Computed values

Zr2TiN4 (I-42d, #122) by r2SCANh → theoretical band gap 1.25 eV
SrPbMgMoO6 (I-4, #82) by r²SCAN → net moment 0.00 μB/atom
ScZr2B2N2 (R-3m) by optB86b-vdW → net moment 0.00 μB/atom
BaCaZn2O4 (Cm) by r²SCAN → theoretical band gap 2.80 eV
ScBeSi (I41md) by r²SCAN → net moment 0.00 μB/atom
Sn2OIF (Ccc2, #37) by r²SCAN → energy of formation -1.39 eV/atom
BiSbTe (P3m1, #156) by r2SCAN+rVV10 → net moment 0.00 μB/atom
Cs3Cu5O4 (C2/m, #12) by PBEsol → bulk modulus 22 GPa
Ti2O3 (C2/c, #15) by r2SCAN+U → bulk modulus 181 GPa; vs measured: Ti2O3 (α-Al2O3 type, R-3c): bulk modulus 206.44 GPa (296 K, isothermal, Hill average of single-crystal constants, ultrasonic pulse)
CdAlSiAs3 (P21, #4) by r2SCAN, on the structure from HSEsol → electronic permittivity in r2SCAN 9.88
(010) CoSbS surface (Pbca, #61), spin-paired calculation by r²SCAN → surface energy 0.89 J/m2
NaBaMgGeN3 (C2/m, #12) by r²SCAN → shear modulus 58 GPa, Young's modulus 144 GPa